Computed values

crystal, symmetry, case, theory, remark, result
"reaction of adsorbed H₂O with adsorbed fluorine to form adsorbed HF and adsorbed OH on Al/Cu-terminated η2-CuAl(001), with cell axes ordered b < c < a", -, -, harmonic transition-state theory on r²SCAN+rVV10//rev-vdW-DF2, the same calculation in rev-vdW-DF2 missed its lab check on barriers, "log10 of the backward rate constant in s⁻¹ (300 °C, per site at unit coverages) 12.2"
ZnEt2 adsorbed on bare amorphous HfO2, -, "coverage 0.84 per nm², reacted: split into ZnC2H5 (on O) and C2H5 (on Hf), 1 Zn-C bond opened", RPBE-D3//r²SCAN+rVV10, "not checked against measurements; one small patch, and a learned potential made the glass; other products may be lower", reactive adsorption energy from the gas (negative if exothermic) -1.65 eV
amorphous ZrO₂ sandwiched between two Pt(111) electrodes, -, O atom (bonded to 3 Zr at 2.10 to 2.17 Å; 3.0 Å into the amorphous ZrO2 from the electrode's outer plane) in a stack, PBEsol ΔSCF on r²SCAN geometries, atoms' shifts narrowly missed their lab check; one small model of the interface; the shift's zero is unsure by a few tenths of an eV, core-level O 1s binding-energy shift (relative to the mean line 3 to 5.5 Å from the metal in the amorphous ZrO2) 0.25 eV; initial-state part of the O 1s shift (relative to the mean line 3 to 5.5 Å from the metal in the amorphous ZrO2) 0.23 eV; final-state (screening) part of the O 1s shift (relative to the mean line 3 to 5.5 Å from the metal in the amorphous ZrO2) 0.02 eV
GaN (space group P63mc) doped with 1.2×10²¹ cm⁻³ Sb (2.78% of the N sublattice), -, "periodic neutral impurities, r2SCAN lattice of the undoped host, spin-orbit coupling neglected", HSE06 on r²SCAN geometries, not checked against measurements; other states lie between the host-like edges, theoretical gap between the doped cell's filled and empty bands (at the sampled k-points) 1.953 eV
amorphous phase of GeSe₂, -, "reaction Se-Se + H2 → Se-H + H-Se of one molecule with one Se-Se bond, at one 2.34 Å bond picked as typical, with the attacked Se bonded to 1 Se and 1 Ge, and the leaving Se to 1 Se and 1 Ge at an angle of 102° to the bond, with the molecule beside it, before it reacts", r²SCAN+rVV10, a learned potential made the glass, Bader charge of the attacked Se -0.24 e; Bader charge of the leaving Se -0.21 e; Bader charge of the molecule's attacking H -0.02 e; Bader charge of the transferred H -0.02 e
transition state for diffusion of H into the Al-terminated θ-CuAl2(001) surface, -, "between the most stable adsorbed and absorbed (≤ 2.15 Å deep) states of H, at 1.4 atoms/nm²", rev-vdW-DF2, -, height of H above the clean surface's top atoms -0.36 Å; distance from H to the nearest Al 1.73 Å; Bader charge of H -0.95 e
CdTe, "F4̄3m, no. 216", "one-dimensional strain normal to (110), laterally clamped", r2SCAN, -, stiffness of the softest long-wavelength acoustic wave (at 12% tensile strain) 7.9 GPa; stiffness of the softest long-wavelength acoustic wave (at 15% tensile strain) 7.0 GPa
cuprite (Cu₂O), -, "interstitial Ar atom (Arᵢ), most stable configuration on the diffusion path", HSE06, depends on the cell's size; not checked against measurements, relaxation volume (charge 0) 25.1 Å³
OZn, "P6₃mc, no. 186", "wurtzite, equibiaxial tensile strain in the (112̄0) plane, out-of-plane stress relaxed", r2SCAN, -, biaxial modulus (at small strain) 190 GPa
Na on Ni's site in amorphous Ni50Zr50, -, mean over sites, PBEsol on r²SCAN geometries, not checked against measurements; a learned potential made the glass; only 2 sites gave a value, substitution energy (against bulk Na and bulk Ni) 3.36 eV
amorphous In-Ga oxide (In:Ga = 1:5), -, "Ga atom (bonded to 4 O at 1.81 to 1.84 Å), defect-free, quenched sample 6", LAK on r²SCAN geometries, such values missed their lab check; a learned potential made the glass, quadrupole coupling C_Q of ⁷¹Ga -6.8 MHz
amorphous Ta₂O₅ surface bearing 4.7 OH groups per nm², -, "reaction O-H* + O-Zr(C5H5)(NMe2)2* → (O)2Zr(C5H5)(NMe2)* + HNMe2 (later ligand exchange; following O-H* + ZrCp(NMe2)3 → O-Zr(C5H5)(NMe2)2* + HNMe2; the grafted Zr is bonded to one O of the surface; one surface proton has also moved), 1.27 nm² surface cell", RPBE//r²SCAN+rVV10, r2SCAN+rVV10 missed its lab check on barriers; a higher saddle may lie on the way; one patch of a glass that a learned potential made; the forward barrier counts from a state in which a bond has already changed; the saddle covers only a later part of the step; the saddle may be that of another motion; the starting surface has a lower form, "activation barrier (from the start of the path) 0.25 eV; overall barrier (largest rise from any state to a later one, desorption included) 0.25 eV"
"Zr_Mo in MoSi₂(110) (tetragonal, Mo/Si termination, site depth 2.3 Å)", -, -, rev-vdW-DF2, -, height of Zr above the clean surface's top atoms -2.16 Å; displacement of Zr from the lattice site 0.15 Å; distance from Zr to the nearest Si 2.67 Å; distance from Zr to the nearest Mo 3.08 Å; Bader charge of Zr 1.16 e; largest displacement of a host atom 0.26 Å
bare Ta(110), -, "ordered monolayer of the phosphonic acid C12H24F3O3P (R-PO(OH)2 → RPO3H* + ½ H2, R = 12,12,12-trifluorododecyl), 3.26 molecules per nm², 1 per cell", rev-vdW-DF2, -, number of gauche bonds in the tails 0 per cell; mean number of bonds to the surface 4 per molecule; mean bond length from the molecule's O to the surface's Ta 2.27 Å
"ZrF₄ (β polymorph), (100) surface", -, "ligand transfer F* + Ga(CH3)3 → CH3* + GaF(CH3)2, which hands CH3 to a top Zr atom (originally bonded to 6 F), 1.54 nm² surface cell", ωB97M-V//r²SCAN+rVV10, not checked against measurements, energy of the most strongly bound state found (relative to the separated reactants) -1.11 eV; reaction energy (from the most strongly bound state found to the separated products) 2.14 eV
GaSb, "F4̄3m, no. 216", "shear plane (001), shear direction [110], remaining stresses zero", r2SCAN, -, true shear stress (at 1.4% shear strain) 0.61 GPa; true shear stress (at 3.5% shear strain) 1.51 GPa; true shear stress (at 7% shear strain) 2.98 GPa; true shear stress (at 10.5% shear strain) 4.28 GPa; true shear stress (at 14% shear strain) 5.37 GPa; true shear stress (at 17.5% shear strain) 6.34 GPa
(110) ZnF₂ with one additional ZnF₂ unit, -, "ligand transfer F* + Hhfac → hfac* + HF, which hands hfac to the added Zn atom (originally bonded to 5 F), 1.65 nm² surface cell", r²SCAN+rVV10, not checked against measurements, "adsorption energy before reaction (negative if bound) -1.52 eV; reaction energy (from the separated reactants to the separated products) -0.97 eV; reaction energy (from the separated reactants to the adsorbed products, before desorption) -1.35 eV; desorption energy of the gaseous product 0.38 eV"
single N atom on AlN(0001) whose outermost Al atoms carry OH (75%) and H₂O (25%), -, "coverage 1.00 per nm², reacted: NH (with H from the surface, on O)", rev-vdW-DF2//r²SCAN+rVV10, "not checked against measurements; the slab has an unscreened polarization field; the surface is metastable, as it has a lower form; other products may be lower", reactive adsorption energy from the gas (negative if exothermic) -2.16 eV
gaseous Pt(CO)2(thf)⁺, -, "doublet, cation of: dicarbonyl(tetrahydrofuran)platinum", ωB97X-D3(BJ), -, highest Hirshfeld spin population on one carbonyl ligand 0.12; Hirshfeld spin population on the tetrahydrofuran ligand 0.07
gaseous LaCl2(OtBu), -, name: (tert-butoxo)dichlorolanthanum, binary-encounter-Bethe (BEB) theory on Hartree-Fock orbitals with an ωB97M-V threshold, not checked against measurements, total electron-impact ionization cross section at 10 eV 0.0140 Å²; total electron-impact ionization cross section at 12 eV 0.384 Å²; total electron-impact ionization cross section at 15 eV 2.91 Å²; total electron-impact ionization cross section at 20 eV 8.11 Å²; total electron-impact ionization cross section at 30 eV 15.2 Å²; total electron-impact ionization cross section at 50 eV 21.5 Å²
hexagonal La2O3, P-3m1, "Cu on La's site, net spin 2 μB at charge +2 and 1 μB at charge +1", DD-r²SCAN, it has rearranged away from the named sites; the same atoms are lower as another defect; such values missed their lab check, vertical emission energy if radiative (electron capture at charge +2) 3.80 eV
the reaction RhCl(CO)2* → RhCl(CO)* + CO* on Rh(211) precovered with 5.6 Al per nm², -, 1.07 nm² cell, harmonic transition-state theory on RPBE//rev-vdW-DF2, "may be too fast, as any rise to the separated fragments isn't counted", log10 of the reaction probability per collision from the gas (300 °C) 0.0
amorphous In-Ga-Zn-O (In:Ga:Zn = 3:1:1), -, "In atom (bonded to 6 O at 2.11 to 2.30 Å), defect-free quenched configuration #5", r²SCAN with semicore states, "such values missed their lab check, which had only other elements; a learned potential made the glass", quadrupole coupling C_Q of ¹¹⁵In 180 MHz
a-GaZnO (Ga:Zn = 2:1), -, "O atom (bonded to 2 Ga and 1 Zn; 3.06 Å from the defect) at interstitial H (charge -1; as a hydroxyl; nearest metals Ga at 2.4 Å, Zn at 2.5 Å, Zn at 2.7 Å, Ga at 3.2 Å and Ga at 3.2 Å)", LAK on r²SCAN geometries, such values missed their lab check; a learned potential made the glass; metals trap two of the electrons, quadrupole coupling C_Q of ¹⁷O 4.19 MHz